First-principles data

When Li4BeZnGe2 (P-6m2) is calculated with DFT (r2SCAN), the density is 3.36 g/cc, the energy above the convex hull of competing phases is 17 meV/atom, the cohesive energy is 2.74 eV atom⁻¹ and the D(E_F) is 0.06 per eV per atom. We ran DFT (r2SCAN) on Ga2Li5 (R-3m, No. 166) and found that its volume is 15.6 Å^3/atom.